crystal  symmetry  system  method  remark  ⁷³Ge Fermi contact hyperfine interaction [MHz]  ⁷³Ge anisotropic hf coupling A_aniso (A∥ = A_iso + 2A_aniso) [MHz]
α-germanium  -  monovacancy neighboring a monovacancy, at the measured lattice, charge -1, spin 1/2, about Cs symmetry, nucleus: Ge with 3 Ge at 2.48 to 2.50 Å, with the most spin, mean of 2 alike  HSE06 hybrid DFT  this charge is never the stable one; may be spin-contaminated; the isotropic part lacks core polarization  -177  -9.26
α-quartz GeO2  P3121  B on Ge's site, charge +1, spin 1, about C1 symmetry, nucleus: Ge with 4 O at 1.73 to 1.81 Å, 3.35 Å from the atom with the most spin  HSE06 hybrid DFT  a lower, rearranged state exists; the isotropic part lacks core polarization  5.24  -0.06
zinc-blende Si0.5Ge0.5  -  B interstitial, an ordered alloy, charge 0, spin 1/2, about Cs symmetry, nucleus: Ge with 1 B at 1.98 Å and 2 Si at 2.32 Å, with the most spin  r2SCAN on HSE06 geometries  this charge is never the stable one; the isotropic part lacks core polarization  -66.4  -21.9
α-quartz SiO2  P3221  Ge on Si's site next to interstitial O, charge -1, spin 1/2, about C1 symmetry, nucleus: Ge with 5 O at 1.76 to 1.91 Å, part of the defect, 1.91 Å from the atom with the most spin  r2SCAN on HSE06 geometries  the isotropic part lacks core polarization  34.3  1.03
wurtzite gallium nitride  -  Ga monovacancy neighboring Ge at the Ga position, charge 0, spin 1, about C1 symmetry, nucleus: Ge with 4 N at 1.79 to 1.91 Å, part of the defect, 5.12 Å from the atom with the most spin  PBEsol on HSE06 geometries  the isotropic part lacks core polarization  0.13  -0.02
4H-SiC  P63mc  Ge on Si's site next to a vacancy of C, 4H polytype, charge -1, spin 1/2, on the hexagonal site of C and the hexagonal site of Si, about C1 symmetry, nucleus: Ge with 3 C at 1.99 to 2.02 Å, part of the defect, 2.97 Å from the atom with the most spin  HSE06 hybrid DFT  the isotropic part lacks core polarization  -67.1  -4.14
anatase TiO2  I41/amd  Ge on Ti's site, charge +1, spin 1/2, about Cs symmetry, nucleus: Ge with 6 O at 1.83 to 1.97 Å, part of the defect, 1.97 Å from the atom with the most spin  DD-PBE0 on HSE06 geometries  the isotropic part lacks core polarization  6.88  0.22
c-silicon  -  C interstitial neighboring a substitutional Ge impurity, charge -1, spin 1/2, about Cs symmetry, nucleus: Ge with 4 Si at 2.41 to 2.47 Å, part of the defect, 3.97 Å from the atom with the most spin  DD-PBE0 on HSE06 geometries  the isotropic part lacks core polarization  -0.13  0.03
beta-gallium oxide  -  Ga monovacancy neighboring Ge at the Ga position, charge -1, spin 1/2, on the Ga site with 4 O at a mean 1.84 Å and the Ga site with 4 O at a mean 1.84 Å, about Cs symmetry, nucleus: Ge with 6 O at 1.84 to 1.95 Å, part of the defect, 3.82 Å from the atom with the most spin  DD-PBE0 on HSE06 geometries  this charge is never the stable one; the isotropic part lacks core polarization  0.22  -0.05
β-silicon nitride  -  O at the N position neighboring Ge at the Si position, charge 0, spin 1/2, on the N site with 3 Si at a mean 1.73 Å, about Cs symmetry, nucleus: Ge with 3 N at 1.84 to 1.86 Å, part of the defect and with the most spin  r2SCAN on HSE06 geometries  this charge is never the stable one; the isotropic part lacks core polarization  -508  -21.8